First-principles data

GGA-PBEsol predicts that trigonal SrSn2Te3 (P-3m1) has a bulk modulus of 42 GPa.

SevenNet-0 (machine-learned potential) gives orthorhombic Ti4PtAg (Cmmm) a shear modulus (Hill average) of 20.87 GPa, a Young's modulus (Hill average) of 59.77 GPa, a Poisson's ratio (Hill average) of 0.432, a longitudinal speed of sound in a polycrystal of 4.621 km/s, a transverse speed of sound in a polycrystal of 1.601 km/s and an elastic Debye temperature of 211.5 K.

r²SCAN gives TaNbGe (Fmmm) a calculated band gap of 0.0 eV.

HSE gives monoclinic Ac4N2Se2O (Cm) (remark: doubtful) a mean electron mass of 0.88 electron masses.

MGGAC predicts that rhombohedral Ba3La3YO9 (R3) has a mean electron mass of 0.67 electron masses.

GGA-PBEsol gives trigonal Mo3AlCN (P-3m1) an energy of formation of -0.2 eV per atom.

r²SCAN gives monoclinic ordered In0.25Ga0.25Al0.5P0.5Sb0.5 (Pm) a hole mass (harmonic mean over directions) of 0.231 m_e, a highest zone-centre vibration of the computed cell of 432.8 cm⁻¹ and an energy of mixing from GaAlPSb and InAlPSb in the Pmc21 structure of 11.13 meV/atom.

GGA-PBEsol predicts that rhombohedral ordered Ga0.5Al0.5Sb (R3m) has a shear modulus (Hill average) of 29.92 GPa, a Young's modulus (Hill average) of 75.53 GPa, an energy relative to the P-4m2 structure of -2.25 meV/atom, a Poisson's ratio (Hill average) of 0.262 and a Vickers hardness (empirical estimate) of 4.518 GPa. As measured, Ga0.5Al0.5Sb (alloy, F-43m) has a Knoop hardness of 335 kgf/mm² (polycrystal).

r²SCAN predicts that Ni2Co3Pd (P-6m2) (-1% biaxial strain in the (11-20) plane) (remark: without LO-TO splitting) has a top optical phonon of 303 cm⁻¹.

rev-vdW-DF2 predicts that orthorhombic ordered Fe2Sb0.5As0.5 (Imma) has a density of states within about 0.4 eV of the Fermi level of 1.000 states/eV per atom, a spin polarisation near the Fermi level of -25.20 % and a largest spin moment on one atom of 2.446 μB.

GGA-PBEsol gives monoclinic Cd2TiO4 (C2/m) an energy of formation of -1.9 eV per atom.

DFT-LDA gives BiPTe2I2 (Pm) (remark: without LO-TO splitting) a top optical phonon of 272 cm⁻¹.

TASK predicts that trigonal Pb5SnS5Se (P3m1) ((0001) in-plane biaxial strain of +1.2%) has a calculated band gap of 1.1 eV.

HSE predicts that hexagonal LaPt2Zn3 (P6/mmm) has an energy of formation of -0.8 eV per atom.

r²SCAN predicts that orthorhombic W2Nb (Cmcm) ((100) in-plane biaxial strain of +1.2%) has a longest distance from Nb to its first shell of neighbours of 2.835 Å and a strain normal to the (100) plane of -0.851 %.

HSE06+BSE gives SrCa3SiGeO8 (C2) a refractive index at 589 nm with excitons of 1.840.